Simulation summary

compound & symmetry & theory & V/N [Å3/atom] \\
\hline
Na$_2$CaCl$_4$ & C2/m & MACE-MPA-0 (machine-learned potential) & 27.3 \\